According to HSE06, Tl2Cu3PdF12 [C2] has a largest unsigned sphere-projected magnetic moment among copper sites of 0.83 μB.
According to HSE06, LaNiO3 [Imma] has a largest unsigned sphere-projected magnetic moment among nickel sites of 1.19 μB.
At the HSE06 level, ScPaVO6 [C2] shows a largest unsigned sphere-projected magnetic moment among vanadium sites of 0.77 μB.
At the HSE06 level, SrRhO2 [Cmcm] shows a largest unsigned sphere-projected magnetic moment among rhodium sites of 0.29 μB.